Simulation summary

| formula | symmetry | system | theory | remark | work function Φ [eV] |
|---|---|---|---|---|---|
| Pt5Mo | - | (010)-oriented film, ≈12-Å-thick layer | LDA | - | 5.53 |
| tetragonal AlCuNi2(100) surface | No. 119 | 5.3 Å thick film | MGGAC | - | 4.73 |
| hexagonal CaSr3Ba3(0001) surface | No. 176 | 13.7 Å thick film | vdW-DF-cx | doubtful | 0.78 |
| orthorhombic Ga2BaSi2(100) surface | No. 63 | 8.5 Å thick film | rev-vdW-DF2 | - | 3.54 |
| ZnMo2Ti3 | - | (101)-oriented film, approx. thickness: 9 Å, orientation: {310} (parent cubic basis) | SCAN+rVV10 | - | 3.48 |
| Pd5Te | Cmmm | (100) surface, 8.1 Å film | r²SCAN | - | 4.80 |
| hexagonal Ag6CaSr2(10-10) surface | No. 191 | 14.1 Å thick film | AM05 | - | 2.76 |
| tetragonal Pt2IrNb3(110) surface | No. 123 | 4.0 Å thick film | HISS | - | 4.29 |
| tetragonal Zr2AsN(110) surface | No. 123 | 7.6 Å thick film | PBEsol | - | 3.59 |
| orthorhombic Sc4CP2(010) surface | No. 55 | 10.3 Å thick film | HSE06 | - | 2.67 |
| Pt5Ni | Cmmm | (010) surface, 17.4 Å film | PBEsol | - | 5.71 |
| Ir2O2F3 | - | (001)-oriented film, ≈11-Å-thick layer with the outermost F substituted by Br, indices in the ordered crystal's lattice basis | GAM | - | 5.95 |
| LaRu2NiGa4 | R-3m | (10-10) surface, 4.8 Å film | r²SCAN | - | 4.23 |
| Al2GaV5 | - | (100)-oriented film, ~9 Å slab cut parallel to the {110} planes of the tetragonal parent structure | PBEsol | - | 4.52 |
| Y6C2NTe3 | - | (010)-oriented film, film thickness ca. 11 Å, Miller–Bravais indices {11-20} in the underlying hexagonal lattice | HSE06 | - | 3.10 |
| Zr3Se | - | (110)-oriented film, ca. 8 Å thick, outermost zirconium exchanged for hafnium | mTASK | - | 2.54 |
| LaAu | - | (001) film, about 9 Å thick, with Ag for the outermost Au | HSE06 | doubtful: this k-mesh is coarse for a metal | 2.89 |
| tetragonal IrTaCa(100) surface | No. 129 | 11.1 Å thick film | r²SCAN | - | 3.56 |
| tetragonal In2Ti4C(001) surface | No. 141 | 6.4 Å thick film | HSE06 | - | 3.81 |
| tetragonal Ni5Sc4Sr(110) surface | No. 123 | 9.0 Å thick film | WC | - | 2.46 |
| SrCa4Mg | - | (110) film, about 8 Å thick (on the ordered crystal's own axes), with Ba for the outermost Ca | PBEsol | - | 2.57 |
| orthorhombic ScTe3 | No. 63 | freestanding sheet, number of layers: 2 | HSE06+D3(BJ) | - | 4.77 |
| Co5Fe | - | (010)-oriented film, ca. 10 Å thick, outermost cobalt exchanged for nickel | PBEsol | - | 4.82 |
| orthorhombic WNbSSe3 | No. 31 | freestanding sheet, number of layers: 2 | optB88-vdW | doubtful | 5.79 |